Simulation summary

With LAK on r2SCAN geometries, we obtain for an In atom (neighbours O at 2.09, 2.10, 2.15, 2.16, 2.26 and 2.39 Å; nearest metal In at 3.06 Å; 4.87 Å from the defect) at an O vacancy with one H 2.4 Å away (charge 0; as H on metal; the missing O was bonded to 2 In and 1 Ga; the metals nearest to the vacant site are Ga at 1.7 Å, In at 2.0 Å, In at 2.6 Å, In at 3.1 Å and Ga at 3.5 Å) in amorphous In-Ga oxide (In:Ga = 1:2) (remark: a learned potential made the glass; this form is never the stable one in HSE06) a spin-up minus spin-down s-electron count in the atomic PAW sphere of 0.004 electrons, a p-projected spin density integrated over the atomic PAW sphere of 0.002 electrons and an on-site d spin population (PAW sphere) of 0.000 electrons.
With HSE06 on r2SCAN geometries, we obtain for an In atom (bonded to 5 O; to 4 O without the defect; 2.83 Å from the defect) at interstitial H (charge -1; as a hydroxyl; nearest metals In at 2.6 Å, In at 2.8 Å, In at 2.8 Å, In at 2.8 Å and In at 3.2 Å) in amorphous indium zinc oxide with an atomic In:Zn ratio of 2:1 (remark: such values missed their lab check, which had only other elements; a learned potential made the glass; it may ionize in a larger cell; metals trap two of the electrons, and in HSE06 such forms are almost never as stable as charge +1; includes a lasting rearrangement of the glass) a ¹¹⁵In quadrupole coupling C_Q (eQV_zz/h) of -258 MHz.
With r2SCAN+rVV10, we obtain for the band of the wag of NH2 bonded to two Hf (mixed with the twist of NH2 bonded to two Hf; 2 modes per cell) at the reacting site before the step N-H* + MoO2Cl2 → N-MoO2Cl* + HCl on aminated monoclinic HfO<sub>2</sub>(001) bearing 3.8 μ-NH<sub>2</sub> and 3.8 μ-OH per nm² (A<sub>cell</sub> = 1.1 nm²) (remark: not checked against measurements) an out-of-plane IR intensity per cell of 1.4 km/mol.
Calculations on an O atom (bonded to 1 In, 1 Ga and 1 Zn at 1.85 to 2.06 Å) in amorphous In-Ga-Zn oxide (In:Ga:Zn = 2:1:2) (defect-free, quenched sample 5) with r2SCAN with semicore states (remark: such values missed their lab check; a learned potential made the glass) yield a nuclear quadrupole coupling constant C_Q of ¹⁷O of 3.96 MHz.
Calculations on the band of the O-H stretch of weakly hydrogen-bonded OH bonded to Si (one mode per cell) at the reacting site before the step Y-O-H* + HfCl4 → Y-O-HfCl3* + HCl (earlier: YCp3 binds at O-H and loses Cp as CpH, then H2O replaces the grafted group's Cp with OH, releasing CpH (twice)) on α-cristobalite SiO<sub>2</sub>(101) surface with 4.9 single silanol groups per nm² (A<sub>cell</sub> = 1.6 nm²) with r2SCAN+rVV10 (remark: one OH had gained or lost an atom beforehand, which the equation doesn't show) yield a mean bond length ⟨r⟩ of the stretching bonds of 0.969 Å and a hydrogen-bonding distance r(H···O) of 2.28 Å.
Calculations on a Pt atom (in a molecule with no bond to the surface; bonded to 8 C) of intact adsorbed Pt(MeCp)Me3 on hydroxylated α-Al2O3(0001), with 15.3 bridging OH per nm² (coverage 0.73 per nm²) with PBEsol ΔSCF on r2SCAN+rVV10 geometries (remark: its lab check passed, but had no case like this; its calibration, in a metal, may not carry over; less sure for a transition metal in a compound) yield a Pt 4f7/2 binding energy (referenced to the vacuum level of the adsorbate-free surface, calibrated to one measured line) of 77.94 eV.
With r2SCAN+rVV10//rev-vdW-DF2, we obtain for the reaction C2H5* → CH3CH* + H* on Al-terminated Ni2Al3(10-11) (remark: the same calculation in rev-vdW-DF2 missed its lab check) a forward activation barrier from the adsorbed reactant of 1.57 eV.
Calculations on vacant O site near the boundary between non-crystalline Al<sub>2</sub>O<sub>3</sub> and non-crystalline SiO<sub>2</sub> (z = 0.5 Å into amorphous Al<sub>2</sub>O<sub>3</sub>, with z = 0 at interface 2) with HISS (remark: one site in one model; a metastable level in HSE06; includes a wider rearrangement of the stack; the same calculation in HSE06 missed its lab check) yield a trap energy E<sub>T</sub> − E<sub>V</sub> for the +1/0 transition, with respect to the a-Al<sub>2</sub>O<sub>3</sub> valence band of 3.65 eV.
With B3LYP-D4/C-PCM, we obtain for the second transition state in the aqueous cleavage of the Ge-O bond of Ge(SiH3)3-OH (a cluster model of SiGe) by OH⁻ (3 further explicit waters, etchant at 1 mol/L, associative path; at this point: Ge-O breaks and H transfer) a Ge–O distance to the leaving group of 2.727 Å and a magnitude of the imaginary wavenumber of 703 cm^-1.
Calculations on the band of the antisymmetric deformation of CH3 bonded to Si (mixed with the antisymmetric deformation of CH3 bonded to N; umbrella of CH3 bonded to N; 5 modes per cell) at the reacting site after the step SiMe3* → SiMe2* + Me* (earlier: SiMe3(NMe2) dissociates at its bond to NMe2) on clean Ir(111) surface (A<sub>cell</sub> = 1.0 nm²) with GGA-PBEsol (remark: not checked against measurements; the product may have lower forms) yield an out-of-plane IR intensity per cell of 0.9 km/mol.
With optB88-vdW on rev-vdW-DF2 geometries, we obtain for an ordered monolayer of the thiol C11H22S (R-SH → RS* + ½ H2, R = undec-10-enyl) on bare Au(111) surface (3.92 molecules/nm², 2 per cell) (remark: not checked against measurements; without the metal adatoms that real thiolates bind; without the herringbone reconstruction) a per-molecule reaction energy ΔE<sub>r</sub> (from the uncoated surface and gaseous reactant, ΔE<sub>r</sub> < 0 favorable) of -1.67 eV.
With HSE06-D3(BJ)//r2SCAN+rVV10 with a ωB97M-V cluster correction, we obtain for the etch step H(g) → H (on the site's neighbour Si), with the surface's Si-Si parted (the first reaction of H• near the Ge-Si back bond of (*Ge)(*Si)(*SiH)GeH) on (100)-oriented Si<sub>0.5</sub>Ge<sub>0.5</sub> with a 2×1 surface whose dimer atoms each carry one H (near the site: one Si that starts bonded to Si at 2.34, Si at 2.36, Si at 2.39 and Ge at 2.40 Å, 1.22 nm² cell) (remark: not checked against measurements; one random arrangement of the alloy) an energy of the product state with respect to the non-interacting reactants of -0.97 eV.